Computed values

Within r²SCAN+rVV10, LaNpBr6 (space group P-6) is found to have a Np–Br nearest-neighbor distance of 3.06 Å and a La–Br nearest-neighbor distance of 3.09 Å.

Within r2SCAN, PaPt$_2$Al (space group P6$_3$/mmc, no. 194) is found to have a Drude plasma frequency of 3.55 eV, a r.m.s. Fermi speed of 3.68 ×10⁵ m/s, an interconnect figure of merit ρλ of 15.4 ×10⁻¹⁶ Ω m², a smallest principal plasma frequency of 3.28 eV, a ħω_p (max) of 4.03 eV and a resistivity × MFP along the best axis of 12.9 ×10⁻¹⁶ Ω m².

Within r2SCAN, PdAgZn$_{14}$ (space group P4/mmm, no. 123) is found to have an interband imaginary permittivity ε″ at 0.5 eV of 80, an interband imaginary permittivity ε″ at 0.75 eV of 58, an interband imaginary permittivity ε″ at 1 eV of 50, an interband imaginary permittivity ε″ at 1.25 eV of 43, an interband imaginary permittivity ε″ at 1.5 eV of 34 and an interband imaginary permittivity ε″ at 2 eV of 19.

YNbSi (space group I4/mmm, no. 139) was studied in r2SCAN, where its average interband ε₂ between 800 and 2500 nm equals 33.

Within r²SCAN+U, U$_3$O$_6$S$_2$ (space group Amm2, no. 38) is found to have a calculated smallest direct gap of 0.77 eV and a bandgap calculated with spin–orbit coupling (SOC) of 0.45 eV.

TiRhPt$_4$ (space group C2/m, no. 12) was studied in r2SCAN, where its N(E$_F$) including spin-orbit coupling equals 0.79 per eV per atom and its cohesive energy E$_c$ including the spin-orbit interaction equals 5.67 eV/atom.

Sc$_8$Ru$_2$Sn (space group Imm2, no. 44) was studied in r2SCAN, where its Sn 5p electron count per atom (filled states) equals 3.5 and its occupied Sn 5p band centre relative to E$_F$ equals -2.86 eV.

Na$_3$Sr$_2$MoO$_6$ (space group C2/m, no. 12) was studied in r²SCAN+U, where its largest local spin moment inside an integration sphere equals 0.57 μB.

Within r²SCAN+rVV10, La$_7$Fe$_2$Bi$_3$ (space group Cmmm, no. 65) is found to have a La 5d electron count per atom (filled states) of 2.2, an occupied La 5d band centre relative to E$_F$ of -2.08 eV, a La 4f electron count per atom (filled states) of 0.2, an occupied La 4f band centre relative to E$_F$ of -1.44 eV, a Fe 3d electron count per atom (filled states) of 7.0 and an occupied Fe 3d band centre relative to E$_F$ of -1.92 eV.

ordered MgTa$_{0.25}$Nb$_{0.75}$N$_2$ (space group R$\bar{3}$m, no. 166) was studied in r2SCAN, where its wavelength of the reflectance dip equals 610 nm and its reflectance at the dip equals 9 %.

Within r²SCAN+U+rVV10, PbMnH$_2$Cl$_8$ (space group C2/m, no. 12) is found to have a heat of formation of -0.90 eV/atom.

TlHgMnCl$_5$ (space group C2/c, no. 15) was studied in r²SCAN+U+rVV10, where its Tl 6s electron count per atom (filled states) equals 2.0, its band center ε_6s − E$_{VBM}$ of occupied Tl states equals -2.88 eV, its Tl 6p electron count per atom (filled states) equals 0.7, its Hg 5d electron count per atom (filled states) equals 10, its band center ε_5d − E$_{VBM}$ of occupied Hg states equals -5.60 eV and its Mn 3d electron count per atom (filled states) equals 5.2.

MnPt$_2$ (space group Cmcm, no. 63) was studied in r2SCAN, where its interband imaginary permittivity ε″ at 0.5 eV equals 83, its interband imaginary permittivity ε″ at 0.75 eV equals 51, its interband imaginary permittivity ε″ at 1 eV equals 42, its interband imaginary permittivity ε″ at 1.25 eV equals 35, its interband imaginary permittivity ε″ at 1.5 eV equals 32 and its interband imaginary permittivity ε″ at 2 eV equals 31.

Zr$_3$VTe$_8$ (space group C2/m, no. 12) was studied in r²SCAN+rVV10, where its cell volume per atom equals 30.8 A^3/atom.

Within r2SCAN, SrPdGe2 (space group Cmcm) is found to have a Sr 4d PDOS at E$_F$ (states/eV/Sr atom) of 0.36, a Pd 4d PDOS at E$_F$ (states/eV/Pd atom) of 0.30, a Ge 4s PDOS at E$_F$ (states/eV/Ge atom) of 0.062 and a Ge 4p PDOS at E$_F$ (states/eV/Ge atom) of 0.45.

Within r²SCAN+rVV10, Re$_2$NS$_2$Cl$_{11}$ (space group C2/c, no. 15) is found to have an electron effective mass at 15° from the normal to the ab plane of 11 m₀ and an electron mass 15° off the a-axis of 30 m₀.

Within r2SCAN, Ti$_2$MoAl (space group P4/mmm, no. 123) is found to have an average interband ε₂ between 800 and 2500 nm of 30.

Within r2SCAN, ordered Mg$_{2.5}$Zn$_{0.5}$Au (space group Pbam, no. 55) is found to have a V$_{zz}$(Zn) of -2.87 ×10²¹ V/m², a (V$_{xx}$ − V$_{yy}$)/V$_{zz}$ at the Zn site of 0.92, a magnitude of the Zn quadrupole coupling constant of 8.46 MHz and a highest-frequency Zn NQR line of 2.27 MHz.

KNO$_2$ (space group P2$_1$/c, no. 14) was studied in r2SCAN, where its first-order pressure coefficient of the electronic gap equals -136 meV/GPa, its calculated volumetric deformation potential of the energy gap equals 1.49 eV, its calculated a$_V$ (lowest direct gap) equals 1.88 eV and its B equals 10.9 GPa.

ordered MnSb$_{0.75}$As$_{0.25}$ (space group P$\bar{6}$m2, no. 187) was studied in r2SCAN, where its bulk modulus K equals 54 GPa.

At$_2$Br (space group C2, no. 5) was studied in r²SCAN+rVV10 shifted to the HSE06 gap, where its static refractive index n(0) equals 3.03, its high-frequency relative permittivity equals 9.21, its n(589 nm) equals 4.64, its optical birefringence (λ → ∞) equals 1.667, its birefringence at a wavelength of 589 nm equals 3.716 and its direct absorption edge (α = 1 μm⁻¹) equals 1.58 eV.

Sc$_2$PdAl$_3$ (space group R$\bar{3}$m, no. 166) was studied in r2SCAN, where its ρλ along the worst axis equals 13.2 ×10⁻¹⁶ Ω m².

Y3Zn2Si3 (space group Cmcm) was studied in r2SCAN, where its Y 4d PDOS at E$_F$ (states/eV/Y atom) equals 0.89, its Zn 3d PDOS at E$_F$ (states/eV/Zn atom) equals 0.019 and its Si 3p PDOS at E$_F$ (states/eV/Si atom) equals 0.17.

Within r2SCAN, Hf2CuAl3 (space group P63/mmc) is found to have a Hf 5d electron count per atom (filled states) of 3.2, an occupied Hf 5d band centre relative to E$_F$ of -1.85 eV, a Cu 3d electron count per atom (filled states) of 9.7, an occupied Cu 3d band centre relative to E$_F$ of -3.66 eV, an Al 3p electron count per atom (filled states) of 2.4 and an occupied Al 3p band centre relative to E$_F$ of -3.54 eV.

Ca$_2$Rh$_3$As$_2$ (space group C2/m, no. 12) was studied in r2SCAN, where its magnitude of the As quadrupole coupling constant equals 19.4 MHz and its highest-frequency As NQR line equals 9.80 MHz.

Within r²SCAN+U, Na$_4$Ce$_2$Br$_9$ (space group P$\bar{3}$c1, no. 165) is found to have a net spin moment of 0.20 Bohr magnetons per atom.

The 119Sn Mössbauer effect in Pd$_5$Sn$_7$ (space group I4mm, no. 107) was studied in r2SCAN, where its average isomer shift relative to CaSnO$_3$ or SnO$_2$ equals 2.14 mm/s.

C$_{16}$H$_{12}$Cl$_2$O$_2$ (space group P$\bar{1}$, no. 2) was studied in r²SCAN+rVV10, where its hole effective mass at 12° from the a* axis equals 4.2 m₀, its m$_h$* (13° from b) equals 13 m₀ and its hole eff. mass (12° from c) equals 25 m₀.

Within r2SCAN, La$_4$AuZn$_3$ (space group P4/mmm, no. 123) is found to have a 11 component of the elastic stiffness tensor in Voigt notation of 81.6 GPa, a 12 component of the elastic stiffness tensor in Voigt notation of 41.7 GPa, a 13 component of the elastic stiffness tensor in Voigt notation of 41.3 GPa, a 33 component of the elastic stiffness tensor in Voigt notation of 75.9 GPa, a 44 component of the elastic stiffness tensor in Voigt notation of 30.4 GPa and a 66 component of the elastic stiffness tensor in Voigt notation of 33.7 GPa.

MgIn2Te4 (space group I-42m) was studied in r²SCAN+rVV10, where its in-plane electron effective mass m*$_{ab}$ equals 0.14 m₀ and its electron effective mass m$_e$* along the c direction equals 0.21 m₀.

Na$_2$BaCuF$_8$ (space group P$\bar{1}$, no. 2) was studied in r2SCAN, where its Ba 5p electron count per atom (filled states) equals 5.9, its band center ε_5p − E$_{VBM}$ of occupied Ba states equals -9.04 eV, its Cu 3d electron count per atom (filled states) equals 8.7, its band center ε_3d − E$_{VBM}$ of occupied Cu states equals -3.19 eV, its F 2p electron count per atom (filled states) equals 5.6 and its band center ε_2p − E$_{VBM}$ of occupied F states equals -1.94 eV.

Ca₃Pa₂PuN₆ (space group C2/m) was studied in HSE06, where its calculated energy gap equals 0.00 eV.